Simulation summary

Within r2SCAN, chalcopyrite ZnGeAs2 [I-42d] is found to have an E$_{form}$ of -0.23 eV per atom. When ZnGeAs2 (I-42d) is measured, the formation enthalpy is -73.2 kJ/mol.
Te replacing Br in trigonal LiCrPBr [P3m1] (1 out of 9) was studied in PBE, where its total spin magnetic moment of the cell equals 26 μ_B and its largest local spin magnetic moment μ$_{spin}$ equals 3.403 μ_B.
Within PBE, a hexagonal TaNbN$_{2}$(11$\bar{2}$0) slab [P$\bar{6}$m2] (4.4 Å thick) (remark: doubtful: it includes the strain energy of another functional's geometry) is found to have a surface energy of 3.11 J/m2.
Within PBE, rhombohedral Sc$_{2}$AlGaO$_{6}$ [R3] is found to have an energy of mixing ΔE$_{mix}$ (reference states: Al$_{3}$GaO$_{6}$ and Sc$_{3}$GaO$_{6}$, both in space group R3) of 19.61 meV/atom.
a monoclinic SrSnO$_{2}$(010) slab [P2$_{1}$/m] (4.4 Å thick) was studied in HSE06@PBE, where its theoretical band gap equals 3.01 eV.
a cubic TiCoBi(110) slab [F$\bar{4}$3m] (4.2 Å thick) was studied in LAK, where its E$_{vac}$ − E$_{VBM}$ equals 4.14 eV.
Within PBE+D3(BJ), a free-standing 2D crystal of monoclinic Hf$_{2}$SSe$_{2}$Te [Pm] (3-layer stack) is found to have a theoretical band gap of 0.00 eV.
Within SevenNet-l3i5 (machine-learned potential), rhombohedral ScIn$_{2}$AlO$_{6}$ [R3] is found to have an E$_{form}$ of -2.37 eV per atom.
A neutral W-on-S antisite defect in 2H-tungsten disulphide (in the sulfur-rich limit, using a cell of 24 atoms) was studied in SevenNet-0 (machine-learned potential) (remark: doubtful: it includes the strain energy of another functional's geometry), where its E$_{f}$ equals 7.49 eV.
a zinc blende cadmium(II) oxide(110) slab (9.1 Å thick) was studied in RPBE+D3 (remark: doubtful: it includes the strain energy of another functional's geometry), where its surface energy equals 0.91 J/m2. As measured, CdO (Fm-3m) has a mean surface energy of 0.5 J/m² (rough surface enthalpy from heat of dissolution of powder, heat of solution calorimetry).
Within LDA, the (110) surface of IrNiGeSi [Pmm2] (9.1 Å film) is found to have a N(E) within ~0.2 eV of E$_{F}$ of 0.384 states/eV per atom.
Within PBEsol, rhombohedral Ga$_{5}$PAs$_{4}$ [R3m] is found to have an atomic volume of 22.2 A^3/atom.